First-principles data

compound & symmetry & system & method & remark & result \\
\hline
trigonal Te & P3121 & -1.5% biaxial strain in the (10-10) plane & DFT-PBEsol & - & lowest optical phonon at the zone centre (negative if imaginary) 77.34 cm⁻¹ \\
beta1-trinickel silicide & - & +3.6% biaxial strain in the (111) plane, other dimensions held & GFN1-xTB (tight binding) & - & lowest optical phonon at the zone centre (negative if imaginary) -116.2 cm⁻¹ \\
CrMoW$_2$N$_4$ & P-3m1, #164 & - & MACE-MPA-0 (machine-learned potential) & - & lowest optical phonon at the zone centre (negative if imaginary) 86.38 cm⁻¹ \\
Sn$_2$YCsO$_6$ & P4/mmm, #123 & - & PET-OMat-S (machine-learned potential) & - & lowest optical phonon at the zone centre (negative if imaginary) -150.6 cm⁻¹ \\
In$_2$NP & P3m1, #156 & - & DFT-PBEsol & - & lowest optical phonon at the zone centre (negative if imaginary) 56.57 cm⁻¹ \\
CuAu-ordered GaAlAs2 & P-4m2 & -1% uniaxial strain along [001] & PET-OMat-S (machine-learned potential) & - & lowest optical phonon at the zone centre (negative if imaginary) 85.22 cm⁻¹ \\
PbTiCa$_2$O$_6$ & P4/mmm, #123 & - & DFT-PBE & - & lowest optical phonon at the zone centre (negative if imaginary) -222.9 cm⁻¹ \\
InLiOTe & Pmm2, #25 & - & DFT-PBE & - & lowest optical phonon at the zone centre (negative if imaginary) 57.70 cm⁻¹ \\
NiCoCu & I4mm, #107 & - & SevenNet-l3i5 (machine-learned potential) & - & lowest optical phonon at the zone centre (negative if imaginary) 156.5 cm⁻¹ \\
CLYC (CLYC) & - & at 3 GPa & DFT (LDA) & - & lowest optical phonon at the zone centre (negative if imaginary) 55.70 cm⁻¹; mean electronic relative permittivity 3.442 \\
SnGeO4 & Cmmm & +2.4% uniaxial strain along [010] & DFT-PBE & - & lowest optical phonon at the zone centre (negative if imaginary) 122.4 cm⁻¹ \\
SnRu$_2$PbO$_6$ & R3, #146 & - & DFT-PBE & doubtful: it relaxed to a cell whose proportions differ from the given one's by over 8% & lowest optical phonon at the zone centre (negative if imaginary) 84.18 cm⁻¹ \\